At the SevenNet-l3i5 (machine-learned potential) level, ScIn3O6 (Cm) shows a lowest optical phonon at the zone centre (negative if imaginary) of 36.84 cm⁻¹.
According to PBEsol, TiPtSi (Pnma) (biaxially strained by -3% in the (001) plane) has a lowest optical phonon at the zone centre (negative if imaginary) of 87.27 cm⁻¹.
According to PBE, BST50 (Pmm2) has a lowest optical phonon at the zone centre (negative if imaginary) of -97.76 cm⁻¹.
At the MACE-MPA-0 (machine-learned potential) level, Ba3LaAs2 (Immm) shows a lowest optical phonon at the zone centre (negative if imaginary) of 38.25 cm⁻¹.
At the PBE level, Y2MnSe4 (Fd-3m) (on the lattice of Y2ZnSe4) shows a lowest optical phonon at the zone centre (negative if imaginary) of 44.20 cm⁻¹.
At the PET-OMat-S (machine-learned potential) level, SnNiTe2 (R-3m) shows a lowest optical phonon at the zone centre (negative if imaginary) of 66.25 cm⁻¹.
According to PET-OMat-S (machine-learned potential), RuNi (P4/mmm) (ε_[100] = +3%, uniaxial) has a lowest optical phonon at the zone centre (negative if imaginary) of 178.8 cm⁻¹.
According to MACE-MPA-0 (machine-learned potential), zinc metastannate (C2/m) has a lowest optical phonon at the zone centre (negative if imaginary) of 80.95 cm⁻¹.
According to PBEsol, NaTaS3 (R3c) has a lowest optical phonon at the zone centre (negative if imaginary) of 42.58 cm⁻¹.
According to PBE, hexagonal-diamond germanium (P6_3/mmc) (under uniaxial strain of +3% in the [11-20] direction, other dimensions fixed) has a lowest optical phonon at the zone centre (negative if imaginary) of 53.76 cm⁻¹.
At the PBEsol level, tin triphosphide (R-3m) (ε_[0001] = +4.5%, uniaxial) shows a lowest optical phonon at the zone centre (negative if imaginary) of 71.83 cm⁻¹.
According to vdW-DF2, palladium dichloride (C2/m) (remark: doubtful: it relaxed to a cell whose proportions differ from the given one's by over 8%) has a lowest optical phonon at the zone centre (negative if imaginary) of 54.95 cm⁻¹.
According to MACE-MPA-0 (machine-learned potential), Al5BSb6 (P3m1) has a lowest optical phonon at the zone centre (negative if imaginary) of 32.00 cm⁻¹.
At the PET-OMat-S (machine-learned potential) level, GeAs2S2Te2 (Imm2) shows a lowest optical phonon at the zone centre (negative if imaginary) of -163.3 cm⁻¹.
At the r2SCAN level, skutterudite cobalt triantimonide shows a lowest optical phonon at the zone centre (negative if imaginary) of 81.95 cm⁻¹.
According to MACE-MPA-0 (machine-learned potential), TaW7 (Cmmm) has a lowest optical phonon at the zone centre (negative if imaginary) of 47.18 cm⁻¹.